{"compound": "non-crystalline In-Zn oxide of metal composition In:Zn = 1:2", "system": "O atom (bonded to 2 In and 1 Zn; to 3 In and 1 Zn without the defect; 3.14 Å from the defect) at an O vacancy holding one H (charge -1; as H on metal; the missing O was bonded to 3 Zn; nearest metals Zn at 1.7 Å, Zn at 1.7 Å, Zn at 2.8 Å, Zn at 3.1 Å and In at 3.1 Å)", "method": "HSE06 on r2SCAN geometries", "remark": "such values missed their lab check; a learned potential made the glass; it may ionize in a larger cell; metals trap two of the electrons, and in HSE06 such forms are almost never as stable as charge +1; includes a lasting rearrangement of the glass", "electric quadrupole coupling constant C_Q of the O-17 nucleus [MHz]": 4.53}
{"compound": "non-crystalline In-Ga oxide of metal composition In:Ga = 1:2", "system": "O atom (bonded to 1 In and 2 Ga at 1.83 to 2.08 Å), defect-free, quenched sample 6", "method": "r2SCAN with semicore states", "remark": "such values missed their lab check; a learned potential made the glass", "electric quadrupole coupling constant C_Q of the O-17 nucleus [MHz]": 5.76}
{"compound": "amorphous mixed oxide of indium, gallium and zinc in the atomic proportions 5:1:3", "system": "O atom (bonded to 1 In and 2 Zn; to 3 In and 1 Zn without the defect; 1.86 Å from the defect) at an O vacancy (charge +2; the missing O was bonded to 3 In and 1 Zn; nearest metals Zn at 2.1 Å, In at 2.5 Å, In at 2.6 Å, In at 2.8 Å and Zn at 3.1 Å)", "method": "LAK on r2SCAN geometries", "remark": "such values missed their lab check; a learned potential made the glass; includes a lasting rearrangement of the glass", "electric quadrupole coupling constant C_Q of the O-17 nucleus [MHz]": 4.68}
{"compound": "non-crystalline In-Zn oxide of metal composition In:Zn = 2:1", "system": "O atom (bonded to 3 In; to 2 In and 2 Zn without the defect; 3.66 Å from the defect) at interstitial H (charge -1; as a hydroxyl; nearest metals Zn at 2.4 Å, Zn at 2.5 Å, In at 2.7 Å, In at 2.8 Å and In at 3.0 Å)", "method": "LAK on r2SCAN geometries", "remark": "such values missed their lab check; a learned potential made the glass; metals trap two of the electrons, and in HSE06 such forms are almost never as stable as charge +1; includes a lasting rearrangement of the glass", "electric quadrupole coupling constant C_Q of the O-17 nucleus [MHz]": 3.54}
{"compound": "amorphous mixed oxide of indium, gallium and zinc in the atomic proportions 3:1:1", "system": "O atom (bonded to 3 In; 4.00 Å from the defect) at an O vacancy with one H 3.4 Å away (charge -1; as H on metal; the missing O was bonded to 2 In, 1 Ga and 1 Zn; the metals nearest to the vacant site are In at 1.9 Å, In at 1.9 Å, In at 2.5 Å, Zn at 2.5 Å and Ga at 3.3 Å)", "method": "LAK on r2SCAN geometries", "remark": "such values missed their lab check; a learned potential made the glass; metals trap two of the electrons, and in HSE06 such forms are almost never as stable as charge +1", "electric quadrupole coupling constant C_Q of the O-17 nucleus [MHz]": -2.99}
{"compound": "amorphous In-Zn oxide (In:Zn = 5:1)", "system": "O atom (bonded to 3 In; to 4 In without the defect; 2.87 Å from the defect) at interstitial H (charge -1; as H on metal; nearest metals In at 1.9 Å, In at 1.9 Å, In at 3.2 Å, In at 3.2 Å and In at 3.5 Å)", "method": "LAK on r2SCAN geometries", "remark": "such values missed their lab check; a learned potential made the glass; usually not the lowest form at this charge; includes a lasting rearrangement of the glass", "electric quadrupole coupling constant C_Q of the O-17 nucleus [MHz]": 2.70}
{"compound": "InGaZnO4 (amorphous, low density, 4.75 g/cm³)", "system": "O atom (bonded to 1 In, 1 Ga and 1 Zn; to 2 In, 1 Ga and 1 Zn without the defect; 3.11 Å from the defect) at two interstitial H from a split H2 (charge 0; as one H on metal and a hydroxyl; the metals nearest to either H are In at 1.7 Å, Zn at 2.4 Å, Zn at 2.4 Å, In at 2.8 Å and Zn at 3.4 Å)", "method": "LAK on r2SCAN geometries", "remark": "such values missed their lab check; a learned potential made the glass; the structure isn't a minimum in HSE06", "electric quadrupole coupling constant C_Q of the O-17 nucleus [MHz]": -3.27}
{"compound": "amorphous In-Zn oxide (In:Zn = 1:3)", "system": "O atom (bonded to 1 In and 3 Zn; 2.94 Å from the defect) at an O vacancy (charge +2; the missing O was bonded to 1 In and 3 Zn; nearest metals Zn at 2.3 Å, Zn at 2.3 Å, Zn at 2.5 Å, In at 2.5 Å and Zn at 3.1 Å)", "method": "LAK on r2SCAN geometries", "remark": "such values missed their lab check; a learned potential made the glass; includes a lasting rearrangement of the glass", "electric quadrupole coupling constant C_Q of the O-17 nucleus [MHz]": 2.46}